an N vacancy near the interface of SiO2 on the polar faces of GaN (1.3 Å into the GaN from interface 1, the Ga face, (0001), of GaN against SiO2) was studied in TASK (remark: one site in one model; one charge is only metastable; the same calculation in HSE06 missed its lab check), where its transition level above valence band of GaN (-2/-3) equals 3.75 eV.
a Ga vacancy near the interface of Al2O3 on GaN(0001) (6.1 Å into the GaN from interface 1, the Ga face, (0001), of GaN against Al2O3, at a site bonded to 4 N) was studied in DFT (r2SCAN) (remark: one site in one model; one charge is only metastable; the defect moves or rebonds away from this site; the same calculation in HSE06 missed its lab check), where its transition level above valence band of GaN (+4/+3) equals -0.45 eV.